Simulation summary

Crystal & Case & Theory & Remark & Internal electric field along the film normal (positive along the polarization) [MV/cm] \\
\hline
wurtzite Al$_{0.67}$Sc$_{0.33}$N(0001) capacitor with short-circuited Pt(111) electrodes & 8 cation planes thick, ordered alloy with zigzag chains of the rarer cation, fcc Pt strained to fit the film, abrupt single-domain model, with Mg in place of all the outermost cations at its top interface, polarized away from the top interface & r2SCAN+rVV10 & not checked against measurements & -0.3 \\
a shorted capacitor of tetragonal (P4mm) BaTiO3 (001) between SrO-ended SrRuO3(001) electrodes & 17 cation planes thick, ending in TiO2, at -0.6% biaxial strain, cubic perovskite SrRuO3 strained to fit the film, abrupt single-domain model & LDA on r2SCAN+rVV10 geometries & not checked against measurements; sensitive to spin; a band edge may be pinned at the Fermi level & -2.5 \\
zero-bias junction of FE Hf$_{0.5}$Zr$_{0.5}$O$_{2}$(001) (Pca2_1) with Ti-terminated TiN(111) on both sides & 8 cation planes thick, ordered alloy, rock-salt TiN strained to fit the film, abrupt single-domain model, polarization counted from cubic fluorite, with 1/6 O added for each outermost cation at its top interface, polarized toward the top interface & TASK on r2SCAN+rVV10 geometries & not checked against measurements; sensitive to spin & -0.5 \\
a shorted capacitor of tetragonal (P4mm) PbTiO3 (001) between V(001) electrodes & 17 cation planes thick, ending in PbO, bcc V strained to fit the film, abrupt single-domain model & PBEsol on r2SCAN+rVV10 geometries & not checked against measurements; the electrode is strained by up to 7.9%; carriers spilled into the film in r2SCAN+rVV10, so barriers and fields reflect a pinned band edge, not the interface & 0.1 \\